Co8Ru4W2NbTa [I4mm]
functional: rMS-RPBEl
remark: doubtful: it includes the strain energy of another functional's geometry
ΔH_mix relative to TaWRu2Co4 (P4mm) and NbWRu2Co4 (P4mm): 0.041 meV/atom